First-principles data

MgScRhSn (F4̄3m)
functional: HISS
density of states within about 0.2 eV of the Fermi level: 0.398 states/eV per atom

NaZr₂AsTe₂ (R3̄m)
functional: BLYP
density of states within about 0.2 eV of the Fermi level: 0.335 states/eV per atom

W₂Rh₂CuAl₃ (P4mm)
functional: HSE12s+SOC
density of states within about 0.2 eV of the Fermi level: 0.408 states/eV per atom

Pt₂Cu₅Ni (I4/mmm)
functional: r²SCAN+SOC
remark: doubtful: the average over energy may be far from the value at the Fermi level itself, and can even change the other way
density of states within about 0.2 eV of the Fermi level: 0.704 states/eV per atom

Ta₂CrCo (Fm3̄m)
functional: GAM
density of states within about 0.2 eV of the Fermi level: 0.685 states/eV per atom
mean Fermi velocity: 2.761 10⁵ m/s
spin polarisation near the Fermi level: 46.19 %
shear modulus (Hill average): 106.8 GPa
Young's modulus (Hill average): 274.3 GPa
elastic constant C11: 354.3 GPa

ZrVSn (P4/nmm)
functional: HSE06 hybrid DFT
density of states within about 0.2 eV of the Fermi level: 0.384 states/eV per atom

Nb₃Fe (Fm3̄m)
functional: r2SCAN meta-GGA
remark: doubtful: a missing or small moment may come from starting with too little spin, or none
density of states within about 0.2 eV of the Fermi level: 0.709 states/eV per atom
mean Fermi velocity: 4.007 10⁵ m/s

Ta4Cr3 (P6/mmm)
functional: DFT-LDA
density of states within about 0.2 eV of the Fermi level: 0.808 states/eV per atom

β-MoB (Cmcm), -0.5% biaxial strain in the (010) plane
functional: HSE06 hybrid DFT
density of states within about 0.2 eV of the Fermi level: 0.343 states/eV per atom
mean Fermi velocity: 7.478 10⁵ m/s
energy relative to the unstrained cell: 0.986 meV/atom
mean in-plane stress, positive in tension: -3.109 GPa

ZrNbSn₂Sb₂ (P4mm)
functional: rev-vdW-DF2
density of states within about 0.2 eV of the Fermi level: 0.336 states/eV per atom

NbW₂Mo (Fm3̄m)
functional: WC
density of states within about 0.2 eV of the Fermi level: 0.444 states/eV per atom
mean Fermi velocity: 7.783 10⁵ m/s

TiSn₂ (I4/mmm)
functional: DFT-LDA
density of states within about 0.2 eV of the Fermi level: 1.112 states/eV per atom
mean Fermi velocity: 3.878 10⁵ m/s

HfZrSe3Te (P3m1), -1.5% uniaxial strain along [1-100]
functional: rVV10
density of states within about 0.2 eV of the Fermi level: 0.209 states/eV per atom
energy relative to the unstrained cell: 1.584 meV/atom
uniaxial stress, positive in tension: -1.197 GPa

NbZn2Ga (P4/mmm), -2.25% uniaxial strain along [100]
functional: DFT (PBEsol)
density of states within about 0.2 eV of the Fermi level: 0.213 states/eV per atom
mean Fermi velocity: 7.453 10⁵ m/s
energy relative to the unstrained cell: 4.785 meV/atom
uniaxial stress, positive in tension: -4.525 GPa

Nb (Im-3m)
functional: DFT-LDA
density of states within about 0.2 eV of the Fermi level: 1.504 states/eV per atom
mean Fermi velocity: 5.698 10⁵ m/s

BaRhZn2 (R3m)
functional: DFT (PBEsol)
density of states within about 0.2 eV of the Fermi level: 0.510 states/eV per atom
mean Fermi velocity: 4.115 10⁵ m/s
shear modulus (Hill average): 19.56 GPa
Young's modulus (Hill average): 52.62 GPa
elastic constant C11: 111.8 GPa
elastic constant C12: 62.36 GPa

MoFeCoPb (F-43m), on the lattice of CrFeCoPb
functional: HSE06 hybrid DFT
density of states within about 0.2 eV of the Fermi level: 0.550 states/eV per atom
spin polarisation near the Fermi level: -3.92 %
largest spin moment on one atom: 3.062 μB

Mo₂TiSe₆ (C2/m), on the lattice of Zr2TiSe6
functional: HSE06 hybrid DFT
density of states within about 0.2 eV of the Fermi level: 0.261 states/eV per atom

TiW2 (Fd-3m)
functional: MS1
density of states within about 0.2 eV of the Fermi level: 0.429 states/eV per atom
energy relative to the P-3m1 structure: 76.48 meV/atom

VRu3 (P63/mmc)
functional: HSE06 hybrid DFT
density of states within about 0.2 eV of the Fermi level: 0.942 states/eV per atom

Mn₃HgS₃Te (Pmm2)
functional: DFT (PBEsol)
remark: not the ground state
density of states within about 0.2 eV of the Fermi level: 0.445 states/eV per atom
spin polarisation near the Fermi level: -35.44 %
largest spin moment on one atom: 4.192 μB

3C-metallic silver, +2% uniaxial strain along [110]
functional: r2SCAN meta-GGA
density of states within about 0.2 eV of the Fermi level: 0.259 states/eV per atom
mean Fermi velocity: 14.70 10⁵ m/s
Drude plasma energy (mean over directions): 9.320 eV
resistivity times mean free path, ρλ (mean over directions): 8.535 10⁻¹⁶ Ω m²
energy relative to the unstrained cell: 1.650 meV/atom
uniaxial stress, positive in tension: 1.598 GPa
lab value: unstrained Ag (Fm-3m): plasma energy = 9.1 eV (Drude, interband term separate)

CaGaSi (Pmmm)
functional: rVV10
density of states within about 0.2 eV of the Fermi level: 0.355 states/eV per atom

LuIr₃B₂ (P6/mmm)
functional: OFR2
density of states within about 0.2 eV of the Fermi level: 0.316 states/eV per atom